rhombohedral HfZrVS6 (R3, #146), v_V^{0} center, 36-atom supercell, referenced to the pure elements by rVV10 -> formation energy 4.8 eV
Hf4SiN3 (P63/mmc), neutral Si-on-N antisite (site 1 of 2), 64-atom cell, from the pure elements by HSE06 (remark: doubtful: it includes the strain energy of another functional's geometry) -> formation energy 5.6 eV
La2Ir4CuAs3 (P-4m2), neutral As interstitial, 30-atom cell, from the pure elements by SOGGA (remark: doubtful: it includes the strain energy of another functional's geometry) -> formation energy 1.9 eV
Y2Ge2Bi (P4/mbm), neutral Y-on-Bi antisite, 30-atom cell, from the pure elements by PET-OMat-S (machine-learned potential) -> formation energy -0.8 eV
Sn5Ge2Si5 (P1), neutral Ge-on-Sn antisite (site 2 of 5), 24-atom cell, from the pure elements by PBEsol -> formation energy -0.1 eV
CrTiTaC3 (Cm), neutral Ta vacancy (site 2 of 2), 24-atom cell, from the pure elements by r²SCAN (remark: doubtful) -> formation energy 6.8 eV
tetragonal Ga2SbBi (P-4m2, #115), Sb_Bi^{0} center, 32-atom supercell, referenced to the pure elements by SOGGA -> formation energy -0.3 eV
hexagonal SrAgSi (P6_3/mmc, #194), V_Ag^{0} center, 24-atom supercell, referenced to the pure elements by PET-OMat-S (machine-learned potential) -> formation energy 1.3 eV
InGaPAs (R3m), neutral As vacancy (site 2 of 4), 48-atom cell, from the pure elements by PBEsol (remark: doubtful) -> formation energy 1.9 eV
InGa6As7 (R3), neutral Cu interstitial, 28-atom cell, from the pure elements by HSE06 (remark: doubtful: it includes the strain energy of another functional's geometry) -> formation energy 2.2 eV
monoclinic Pd5Au2Zn2 (C2/m, #12), V_Zn^{0} center, 36-atom supercell, referenced to the pure elements by HSE06 (remark: doubtful: it includes the strain energy of another functional's geometry) -> formation energy 2.4 eV
orthorhombic ordered Sn0.125Ge0.125Si0.75 (Amm2, #38), V_Ge^{0} center, 64-atom supercell, referenced to the pure elements by HSE06 (remark: doubtful: it includes the strain energy of another functional's geometry) -> formation energy 4.0 eV